Calculated properties

Formula	System	Functional	Remark	Initial-state O 1s binding-energy shift (relative to its element's mean in the defect-free film) [eV]	Initial-state O 1s binding-energy shift (relative to the same atom without the defect) [eV]
a-InGaZnO4 at a low density of 5.24 g/cm³	O atom (bonded to 2 In and 2 Zn; 3.63 Å from the defect) at interstitial H (charge -1; as a hydroxyl; nearest metals Ga at 2.5 Å, In at 2.6 Å, In at 2.8 Å, In at 2.8 Å and In at 3.1 Å)	r2SCAN meta-GGA	not checked against measurements; a learned potential made the glass; metals trap two of the electrons, and in HSE06 such forms are almost never as stable as charge +1; without the cell's charged background, about 0.2 eV higher per unit of positive charge; with the core hole its sign may differ	0.09	-0.03